Calculations on In-site Pb in Pt8In2P (Cmmm) (1 in 6) with DFT (PBEsol) yield an electronic DOS in a window of about ±0.4 eV centered on the Fermi energy of 0.418 states/eV per atom.

With MS1, we obtain for a neutral O monovacancy (next to 1 Sn) in Ba4SrSn3O12 (Im-3m) (40-atom cell) an electronic DOS in a window of about ±0.4 eV centered on the Fermi energy of 0.673 states/eV per atom.

With OFR2, we obtain for Sn substituting for Al in CaNbIr2Al (I-4m2) (1 in 5) an electronic DOS in a window of about ±0.4 eV centered on the Fermi energy of 0.737 states/eV per atom.

With r²SCAN-L, we obtain for a neutral Rh-on-La antisite in LaYRh4Si4 (P4/mmm) (40-atom cell) an electronic DOS in a window of about ±0.4 eV centered on the Fermi energy of 0.447 states/eV per atom.

Calculations on neutral interstitial N in Ag3Sn (P6_3/mmc) (24-atom cell) with hybrid DFT (HSE06) yield an electronic DOS in a window of about ±0.4 eV centered on the Fermi energy of 0.243 states/eV per atom.

With TM, we obtain for Pb substituting for Ag in SrAu2Ag2 (I4/mmm) (1 in 10) an electronic DOS in a window of about ±0.4 eV centered on the Fermi energy of 0.380 states/eV per atom.

Calculations on In substituting for Ti in MoSi2-type Ti2Pd (I4/mmm) (1 in 18) with DFT (r2SCAN) yield an electronic DOS in a window of about ±0.4 eV centered on the Fermi energy of 0.764 states/eV per atom.

Calculations on Hf4Zr3C7 (Cm) with hybrid DFT (HSE06) yield an electronic DOS in a window of about ±0.4 eV centered on the Fermi energy of 0.106 states/eV per atom.

With DFT (r2SCAN), we obtain for HfRhSi (Pnma) an electronic DOS in a window of about ±0.4 eV centered on the Fermi energy of 0.580 states/eV per atom, an isotropic shear modulus μ (Hill approximation) of 108.6 GPa, an isotropic Young's modulus in the Voigt–Reuss–Hill (VRH) scheme of 276.5 GPa, a ν_H of 0.273, a longitudinal wave velocity of the polycrystalline aggregate of 5.631 km s⁻¹ and a polycrystalline transverse sound velocity of 3.148 km s⁻¹.

Calculations on a neutral Zr monovacancy in YZrSb (I4/mmm) (30-atom cell) with r²SCAN+SOC yield an electronic DOS in a window of about ±0.4 eV centered on the Fermi energy of 0.908 states/eV per atom.

Calculations on neutral Sr on the Zn site in SrPtZn (P4/nmm) (24-atom cell) with r²SCAN+SOC yield an electronic DOS in a window of about ±0.4 eV centered on the Fermi energy of 0.349 states/eV per atom.

Calculations on a neutral Rh monovacancy (13-fold site) in YSc2Rh3 (P4/mmm) (24-atom cell) with AM05 yield an electronic DOS in a window of about ±0.4 eV centered on the Fermi energy of 0.535 states/eV per atom.

With DFT (PBEsol), we obtain for a neutral Co vacancy in V2Co2Zn (P4/mbm) (30-atom cell) an electronic DOS in a window of about ±0.4 eV centered on the Fermi energy of 0.875 states/eV per atom.

With BEEF-vdW, we obtain for MgSn2 (R32) (remark: doubtful) an electronic DOS in a window of about ±0.4 eV centered on the Fermi energy of 0.443 states/eV per atom.

Calculations on a neutral Nb monovacancy in Nb2VO6 (P4_2/mnm) (36-atom cell) with DFT (r2SCAN) (remark: not the ground state) yield an electronic DOS in a window of about ±0.4 eV centered on the Fermi energy of 0.182 states/eV per atom, a spin polarization P close to the Fermi level of 96.01 %, a net spin magnetization integrated over the cell of 7 μ_B and a maximum site-projected spin moment of 1.604 μ_B.

With optB88-vdW, we obtain for Sc3Hf2ZrN6 (C2/m) an electronic DOS in a window of about ±0.4 eV centered on the Fermi energy of 0.247 states/eV per atom.

Calculations on Mg8LaSb6 (R-3) with hybrid DFT (HSE06) yield an electronic DOS in a window of about ±0.4 eV centered on the Fermi energy of 0.196 states/eV per atom.

With hybrid DFT (HSE06), we obtain for C14 Laves phase TaCo2 (remark: doubtful: the cells may be in different spin or electronic states, so their differences needn't come from the stated change) an electronic DOS in a window of about ±0.4 eV centered on the Fermi energy of 0.435 states/eV per atom and a spin polarization P close to the Fermi level of 8.66 %.

With HSE03, we obtain for a neutral N self-interstitial in ZrTiN (C2/m) (36-atom cell) an electronic DOS in a window of about ±0.4 eV centered on the Fermi energy of 0.460 states/eV per atom.

With mBEEF, we obtain for CrCo8 (I4/mmm) an electronic DOS in a window of about ±0.4 eV centered on the Fermi energy of 0.865 states/eV per atom, a spin polarization P close to the Fermi level of -6.46 % and a maximum site-projected spin moment of 2.583 μ_B.

Calculations on In substituting for Sc (8-fold site) in Sc5Sb3S (P63/mcm) (3.33% In) with hybrid DFT (HSE06) yield an electronic DOS in a window of about ±0.4 eV centered on the Fermi energy of 0.513 states/eV per atom.

Calculations on Rh-site Sb in L12 TiRh3 (1 in 24) with DFT (r2SCAN) yield an electronic DOS in a window of about ±0.4 eV centered on the Fermi energy of 0.725 states/eV per atom.

With DFT (PBEsol), we obtain for O-site P in anti-CdI2-type dititanium oxide (1 in 9) an electronic DOS in a window of about ±0.4 eV centered on the Fermi energy of 0.532 states/eV per atom.

Calculations on Sc-site W (8-fold site) in Sc3NiC4 (Immm) (1 in 12) with r²SCAN-L yield an electronic DOS in a window of about ±0.4 eV centered on the Fermi energy of 0.360 states/eV per atom.